{"formula": "the aqueous equilibrium [Ni(NH2OH)(H2O)5]²⁺ + NH2OH ⇌ [Ni(NH2OH)2(H2O)4]²⁺ + H2O", "case": "ligand, in any protonation state: hydroxylamine", "xc": "r2SCAN-D4/SMD//B3LYP-D4 with 12 explicit outer waters", "remark": "the same calculation in ωB97M-V/SMD missed its lab check; the method's mean absolute error on like measurements is 1.9 log units", "log10 of the complex formation constant at 25 °C": 2.6}
{"formula": "amorphous Al₂O₃ surface with an OH density of 7.2 nm⁻²", "case": "reaction [C6H6N]* + Mo(NtBu)2(NMe2)2 → NMe2* + [C6H6N]Mo(NtBu)2(NMe2) (Mo(NtBu)2(NMe2)2 = bis(tert-butylimido)bis(dimethylamido)molybdenum) at a full inhibitor layer of aniline (bound by aniline + OH* → C6H6N* + H2O; 4.5 per nm²), A = 1.11 nm² per cell", "xc": "ωB97M-V//r2SCAN+rVV10", "remark": "not checked against measurements; a higher saddle may lie on the way; a surface atom is drawn up, over an unknown barrier; an inhibitor lifts off the surface, over an unknown barrier; from a constrained structure, not a true saddle; includes a rearrangement of the surface; one patch of a glass that a learned potential made; the slab has a lower form; the top may be a constrained point on the way into the layer", "apparent activation energy relative to the separated reactants [eV]": 2.57}
{"formula": "bare (110) face of tungsten", "case": "reaction Mo(CO)6 → Mo(CO)5* + CO* at a full inhibitor layer of trimethylamine (bound by NMe3 → C3H8N* + ½ H2; 3.4 per nm²), less one molecule per cell,, supercell area 1.48 nm², p_gas = 10 Pa", "xc": "transition-state theory on r2SCAN+rVV10", "remark": "not checked against measurements; an upper limit; the inhibitors move aside, over an unknown barrier; with estimated vibrations", "log10 of the reactive sticking coefficient at 250 °C": 0.0}
{"formula": "S substituting for Sc at the Σ5 (310)[001] symmetric tilt grain boundary in L12 Al3Sc", "case": "one solute atom per 1.06 nm²", "xc": "r²SCAN", "remark": "not checked against measurements; the solute relaxes over 1 Å off that site", "minimum segregation energy over all sites, relative to a substitutional site in bulk Al₃Sc (negative if bound) [eV]": -1.74}
{"formula": "α-cristobalite SiO₂(101) with 4.9 ≡Si-OH per nm² (one OH per surface Si bearing it)", "case": "etch step (*CH2)(*O)2SiF + HF(g) + H2O(g) → (*O)2SiF2 + *CH3 + H2O(g) (HF breaking the Si-C back bond, with H2O as the proton's relay; CH2 in place of one of the site's O neighbours), surface area of 1.63 nm² per cell", "xc": "r2SCAN+rVV10", "remark": "this method missed its lab check on barriers", "intrinsic activation energy (relative to the adsorbed reactant) [eV]": 2.12, "E_TS relative to the separated reactants [eV]": 0.81, "reverse barrier from the adsorbed products [eV]": 1.97}
{"formula": "m-HfO₂", "case": "W-on-Hf substitution (WHf), net charge +2 per defect, number density 1 x 10^20/cm^3, scattering by free charge carriers excluded", "xc": "HSE06 (partly with r2SCAN force constants) + T-matrix and Boltzmann transport", "remark": "the same calculation in r2SCAN missed its lab check on dopants that give free carriers; the defect's scattering is probably a little low; the change in the bonds probably reaches beyond the atoms calculated; the host's anharmonic force constants fit less well than usual", "mode-averaged phonon-defect scattering rate at ν = 1.5 THz [ns⁻¹]": 0.92, "mode-averaged phonon-defect scattering rate at ν = 2 THz [ns⁻¹]": 3.8, "mode-averaged phonon-defect scattering rate at ν = 3 THz [ns⁻¹]": 27, "mode-averaged phonon-defect scattering rate at ν = 4 THz [ns⁻¹]": 40, "mode-averaged phonon-defect scattering rate at ν = 6 THz [ns⁻¹]": 59, "mode-averaged phonon-defect scattering rate at ν = 8 THz [ns⁻¹]": 79}
{"formula": "bare AlN (101̄0) substrate", "case": "surface Al atom (bonded to 3 N, and to F of the adsorbate; 0.1 Å below the adsorbate-free surface's top heavy atom) beside intact adsorbed SF6, surface concentration Γ = 1.08 nm⁻²", "xc": "r2SCAN ΔSCF on r2SCAN+rVV10 geometries", "remark": "its lab check passed, but had no case like this; its calibration, in a metal, may not carry over; at best metastable, as a reacted form is lower", "E_B(Al 2p3/2) (adsorbate-free surface E_vac = 0, calibrated to one experimental line) [eV]": 78.44}
{"formula": "homogeneous gas reaction in which IrH(CO)₃ oxidatively adds NH₃ to afford IrH₂(NH₂)(CO)₃", "xc": "transition-state theory with Eckart tunneling on ωB97M-V//ωB97X-D3(BJ)", "remark": "this method missed its lab check on rates; may be far slower at low pressure", "base-10 logarithm of the limiting high-pressure rate constant k_∞ in cm³ molecule⁻¹ s⁻¹ at 100 °C": -30.5, "base-10 logarithm of the limiting high-pressure rate constant k_∞ in cm³ molecule⁻¹ s⁻¹ at 200 °C": -27.0, "base-10 logarithm of the limiting high-pressure rate constant k_∞ in cm³ molecule⁻¹ s⁻¹ at 300 °C": -24.6, "base-10 logarithm of the limiting high-pressure rate constant k_∞ in cm³ molecule⁻¹ s⁻¹ at 400 °C": -22.9}
{"formula": "amorphous InGaZnO₄ with a low mass density of 5.53 g cm⁻³", "case": "Zn atom (with a share of the trapped electrons; neighbours O at 1.88 Å; H at 1.64 Å; nearest metal In at 2.58 Å; 1.64 Å from the defect) at an O vacancy holding one H (charge -1; as H on metal; the missing O was bonded to 1 Ga and 2 Zn; nearest metals Zn at 1.8 Å, Zn at 2.5 Å, Ga at 2.7 Å, Zn at 3.4 Å and Ga at 3.8 Å)", "xc": "r²SCAN", "remark": "a learned potential made the glass; metals trap two of the electrons, and in HSE06 such forms are almost never as stable as charge +1", "gain ΔN_s in sphere-integrated s-state occupation, referenced to the same atom in the defect-free system": 0.11}
{"formula": "gas-phase DEA reaction PH₂(NH₂) + e⁻ → PH(NH₂) + H⁻", "xc": "ωB97M-V//ωB97X-D3(BJ)", "remark": "not checked against measurements; a structure keeps a stray imaginary mode", "reaction threshold energy from thermochemistry at 0 K [eV]": 2.42}
{"formula": "gas-phase dissociative electron attachment e⁻ + Ta(OEt) → Ta⁻ + OEt", "xc": "r2SCAN-D4//ωB97X-D3(BJ)", "remark": "not checked against measurements; an atom's spin-orbit lowering may be too small; a structure keeps a stray imaginary mode", "reaction threshold energy from thermochemistry at 0 K [eV]": 4.06}
{"formula": "MeCp adlayer on the Rh(211) surface", "case": "in-plane cell area 1.78 nm²", "xc": "rev-vdW-DF2", "Φ at 0.6 adsorbates per nm² [eV]": 4.66, "adsorbate Bader charge, averaged over the adlayer, at 0.6 adsorbates/nm² [e]": -0.10, "Φ at 1.1 adsorbates per nm² [eV]": 4.29, "adsorbate Bader charge, averaged over the adlayer, at 1.1 adsorbates/nm² [e]": -0.14, "Φ at 1.7 adsorbates per nm² [eV]": 4.05, "adsorbate Bader charge, averaged over the adlayer, at 1.7 adsorbates/nm² [e]": -0.20}
{"formula": "rutile TiO2", "case": "(110) film at 0% biaxial strain, space group P42/mnm, the ideal rutile cell's axes a ≤ b, single domain at 0 K and fixed strain", "xc": "r2SCAN+rVV10 with PBEsol's Born charges and ε∞", "remark": "this method missed its lab check; undoped rutile TiO2 comes out much too soft", "mean static relative permittivity": 326, "out-of-plane ε(0)": 271, "static k-value in the a direction": 271, "static dielectric tensor component ε_bb": 271, "c-axis static κ": 436}
{"formula": "one CO molecule on free-standing graphene with a six-atom hole (one ring) whose 6 rim atoms each carry one H", "xc": "rev-vdW-DF2 on r2SCAN+rVV10 geometries", "remark": "r2SCAN+rVV10 missed its lab check on the few such cases measured", "physisorption binding energy E_b (negative for a bound state) [eV]": -0.173}
{"formula": "β-brass (CuZn)", "sg": "Pm-3m", "case": "(111) top surface, current in that plane and perpendicular to [10-1], single crystal with fully diffuse surfaces", "xc": "r2SCAN + a Boltzmann size-effect model", "remark": "not checked against measurements; its bulk resistivity comes from a calculation that missed its lab check", "electrical resistivity as a 5 nm thin film at 295 K [μΩ·cm]": 12.0, "electrical resistivity as a 10 nm thin film at 295 K [μΩ·cm]": 7.98, "electrical resistivity as a 20 nm thin film at 295 K [μΩ·cm]": 5.84}
{"formula": "OH adsorbed on Al-terminated RuAl(100) precovered with 20.5 O per nm²", "case": "1.07 nm² cell", "xc": "r2SCAN+rVV10//rev-vdW-DF2", "remark": "the same calculation in rev-vdW-DF2 missed its lab check on clean surfaces; the surface itself rearranges; the layer rearranges into a higher form than its reference, and a lower one may exist; an adsorbed state may be short-lived; the layer has a lower arrangement that the search missed; may include a further rebuilding of the surface", "formation energy ΔE_f with respect to gaseous H₂O and H₂ [eV]": -3.08, "adsorption energy difference from the bare surface (positive if weaker) [eV]": -1.73}
{"formula": "a-Si₃N₄ with an areal density of 4.3 per nm² for NH₂ and 4.3 per nm² for NH", "case": "tetrakis(dimethylamido)hafnium adsorbed on a full inhibitor layer of 2,2,6,6-tetramethyl-3,5-heptanedione (enol) (bound by Hthd + NH2* → C11H19O2* + NH3; 1.7 per nm²), A = 1.16 nm² per cell", "xc": "r2SCAN+rVV10", "remark": "one patch of a glass that a learned potential made; the slab has a lower form", "smallest adsorbate–inhibitor H–H separation [Å]": 2.27, "Hf height of the precursor above the pristine layer's top heavy atom [Å]": 2.6, "adsorbate net charge from Bader analysis [e]": 0.01}
{"formula": "Ga3≡N• dangling bond near the SiO₂/polar GaN interfaces", "case": "1.0 Å into the GaN from interface 2, the N face, (000-1), of GaN against SiO2, total charge 0, reaction: N• + H2 → N-H + H", "xc": "r2SCAN + transition-state theory with a kT/h prefactor", "remark": "one path at one site in one model; the products have a lower arrangement; not checked against measurements", "log10(k_rev/s⁻¹) with zero-point energy correction at 125 °C": 2.1, "log10(k_rev/s⁻¹) with zero-point energy correction at 400 °C": 6.8}
{"formula": "gas-phase DEA reaction HfOBr + e⁻ → HfBr + O⁻", "xc": "B2GP-PLYP-D3(BJ)//ωB97X-D3(BJ)", "remark": "not checked against measurements; spin-contaminated", "reaction threshold energy from thermochemistry at 0 K [eV]": 6.35}
{"formula": "reaction C6H6* → cyclo[CCHCHCHCHCH]* + H* on Si-terminated C54-TiSi2(111)", "xc": "r2SCAN+rVV10//rev-vdW-DF2", "remark": "not checked against measurements", "reaction energy at infinite separation of the adsorbed species [eV]": -0.06}
{"formula": "gas-phase reaction Zr(iBu)Cl3 → ZrHCl3 + Me2C=CH2", "xc": "transition-state theory on CCSD(T)//PBE0-D3(BJ)", "remark": "not checked against measurements; the saddle lies below the separated products", "common logarithm of the unimolecular rate coefficient in the high-pressure limit (s⁻¹), 200 °C": 1.7, "common logarithm of the unimolecular rate coefficient in the high-pressure limit (s⁻¹), 300 °C": 3.7, "common logarithm of the unimolecular rate coefficient in the high-pressure limit (s⁻¹), 400 °C": 5.2}
{"formula": "LaF₃ (bulk)", "sg": "P-3c1", "case": "etch reaction LaF3(s) + iPrOH(g) → LaF2(OiPr)(g) + HF(g)", "xc": "rev-vdW-DF2//r2SCAN+rVV10", "remark": "only r2SCAN+rVV10 has a lab check's verdict", "overall reaction energy per atom removed [eV]": 4.53}
{"formula": "Y/Nb co-doped tetragonal Hf₀.₅Zr₀.₅O₂ (P42/nmc) with 12.5% Y and 12.5% Nb on the cation sites", "case": "relaxed lattice parameters and positions (zero stress), one Hf₁₂Zr₁₂Y₄Nb₄O₆₄ SQS, no configurational averaging", "xc": "HSE", "remark": "not checked against measurements", "smallest pseudocubic lattice constant [Å]": 5.097, "length of the middle pseudocubic axis [Å]": 5.112, "maximum pseudocubic lattice parameter [Å]": 5.194}
{"formula": "pristine Cu(100) after an uptake of 1.0 Cl atoms nm⁻²", "case": "recoil ejection of Cl from the surface, PKA: outermost Cl with 4 Cl–Cu bonds to the surface, direction: outward normal, cell: 1.01 nm², temperature: 0 K", "xc": "r²SCAN", "mean length of its Cl-Cu bonds to the surface (before the kick) [Å]": 2.46, "Bader partial charge on the recoil chlorine atom before it is kicked [e]": -0.58, "average Bader charge on the bonded Cu neighbours prior to recoil [e]": 0.12}